{"formula": "TiTaAl6", "sg": "P4/mmm", "case": "neutral Ta vacancy, 32-atom cell, from the pure elements", "xc": "MACE-MPA-0 (machine-learned potential)", "E_f [eV]": 1.82}
{"formula": "KFe2S3", "sg": "Cmcm", "case": "neutral Fe interstitial, 24-atom cell, from the pure elements", "xc": "MACE-MPA-0 (machine-learned potential)", "E_f [eV]": 0.78}
{"formula": "epsilon-Ti2N", "case": "neutral Ti vacancy (V_Ti), 24-site supercell, μ_Ti at the Ti-rich limit", "xc": "GGA-PBEsol", "E_f [eV]": 4.08}
{"formula": "orthorhombic CuGaO2", "sg": "No. 33", "case": "neutral Ga vacancy (V_Ga), 32-atom supercell, referenced to the pure elements", "xc": "GGA-PBEsol", "E_f [eV]": 3.06}
{"formula": "orthorhombic MgScGaO4", "sg": "No. 74", "case": "neutral O vacancy (V_O) (next to 2 Ga, 1 Mg and 1 Sc), 28-atom supercell, referenced to the pure elements", "xc": "SevenNet-l3i5 (machine-learned potential)", "E_f [eV]": 5.71}
{"formula": "HfZrSnSe6", "case": "neutral Hf-on-Zr antisite in a sheet, 36-atom cell, from the pure elements", "xc": "r²SCAN", "remark": "doubtful: it includes the strain energy of another functional's geometry", "E_f [eV]": 0.04}
{"formula": "cubic Cs2SiF6", "sg": "No. 225", "case": "neutral Cu interstitial (Cu_i), 36-atom supercell, referenced to the pure elements", "xc": "r²SCAN+rVV10", "E_f [eV]": 3.91}
{"formula": "hexagonal ordered AlSe0.5S0.5", "sg": "No. 187", "case": "neutral Al antisite on the S site (Al_S), 32-atom supercell, referenced to the pure elements", "xc": "PBE+D3(BJ)", "E_f [eV]": 4.77}
{"formula": "orthorhombic TiNbSi4", "sg": "No. 22", "case": "neutral Si antisite on the Nb site (Si_Nb), 36-atom supercell, referenced to the pure elements", "xc": "MACE-MPA-0 (machine-learned potential)", "E_f [eV]": 3.84}
{"formula": "BiSb3Se2Te4", "case": "neutral Sb antisite on the Se site (Sb_Se) (next to 1 Bi and 5 Sb) in a sheet, 20-atom supercell, referenced to the pure elements", "xc": "GGA-PBEsol", "remark": "doubtful", "E_f [eV]": 1.46}
{"formula": "ordered GeS0.25Se0.75", "case": "neutral Se vacancy (V_Se) (site 2 of 3) in a sheet, 32-atom supercell, referenced to the pure elements", "xc": "GGA-PBEsol", "remark": "doubtful", "E_f [eV]": 2.05}
{"formula": "Si", "sg": "I41/amd", "case": "neutral H interstitial, under +1% of biaxial strain in the (001) plane, 32-atom cell, from the pure elements", "xc": "DFT-LDA", "remark": "doubtful: it includes the strain energy of another functional's geometry", "E_f [eV]": 1.07}
{"formula": "orthorhombic Zr2CSi", "sg": "No. 26", "case": "neutral C antisite on the Si site (C_Si), 32-atom supercell, referenced to the pure elements", "xc": "GGA-PBE", "remark": "doubtful: it includes the strain energy of another functional's geometry", "E_f [eV]": 0.67}
{"formula": "orthorhombic HfSiO4", "sg": "No. 65", "case": "neutral Si vacancy (V_Si), 24-atom supercell, referenced to the pure elements", "xc": "MACE-MPA-0 (machine-learned potential)", "E_f [eV]": 11.93}
{"formula": "GeSiCSn", "sg": "P3m1", "case": "neutral Sn vacancy, 36-atom cell, from the pure elements", "xc": "AM05", "remark": "doubtful: it includes the strain energy of another functional's geometry", "E_f [eV]": 3.24}
{"formula": "monoclinic Mg5ZnO6", "sg": "No. 12", "case": "neutral O vacancy (V_O) (next to 4 Mg and 2 Zn), 24-atom supercell, referenced to the pure elements", "xc": "GGA-PBEsol", "E_f [eV]": 5.64}
{"formula": "hexagonal CsInO2", "sg": "No. 194", "case": "neutral In vacancy (V_In), 32-atom supercell, referenced to the pure elements", "xc": "PW91", "remark": "doubtful: it includes the strain energy of another functional's geometry", "E_f [eV]": 7.75}
{"formula": "trigonal Cd4SSeTe2", "sg": "No. 156", "case": "neutral Cd vacancy (V_Cd) (next to 4 Te), 32-atom supercell, referenced to the pure elements", "xc": "PET-OMat-S (machine-learned potential)", "E_f [eV]": 2.06}
{"formula": "NiAs-type SnCu", "sg": "No. 194", "case": "neutral Cu vacancy (V_Cu), 32-site supercell, μ_Cu at the Cu-rich limit", "xc": "r²SCAN", "E_f [eV]": 0.52}
{"formula": "In2AlAs3", "sg": "I-4m2", "case": "neutral In vacancy, 30-atom cell, from the pure elements", "xc": "MACE-MPA-0 (machine-learned potential)", "E_f [eV]": 2.15}
{"formula": "hexagonal Th2Ni17", "sg": "No. 194", "case": "neutral Ni antisite on the Th site (Ni_Th) (18-fold site), 38-site supercell, μ_Th at the Th-rich limit", "xc": "GGA-PBEsol", "E_f [eV]": 5.50}
{"formula": "hexagonal ordered W0.5Mo0.5Te2", "sg": "No. 187", "case": "neutral Te vacancy (V_Te) (next to 3 Mo), 24-atom supercell, referenced to the pure elements", "xc": "DFT-LDA", "remark": "doubtful: it includes the strain energy of another functional's geometry", "E_f [eV]": 3.24}
{"formula": "tetragonal ordered Hf0.25Zr0.75O2", "sg": "No. 121", "case": "neutral Hf antisite on the Zr site (Hf_Zr) (site 1 of 2), 24-atom supercell, referenced to the pure elements", "xc": "MS2", "remark": "doubtful: it includes the strain energy of another functional's geometry", "E_f [eV]": -0.12}
{"formula": "cubic LiPtIn2", "sg": "No. 225", "case": "neutral Pt antisite on the In site (Pt_In), 32-atom supercell, referenced to the pure elements", "xc": "PET-MAD-S 1.6 (machine-learned potential)", "E_f [eV]": 0.17}